crystal & system & method & remark & Fermi contact hyperfine parameter a of ¹¹⁵In [MHz] & ¹¹⁵In dipolar hyperfine coupling T (A∥ = A_iso + 2T) [MHz] \\
\hline
c-In2O3 & In-site Hg, charge 0, spin 1/2, on the In site with 6 O at a mean 2.19 Å, about C2 symmetry, nucleus: In with 6 O at 2.16 to 2.19 Å, 2.19 Å from the atom with the most spin, mean of 2 alike & r2SCAN on HSE06 geometries & the isotropic part lacks core polarization & -39.1 & 1.39 \\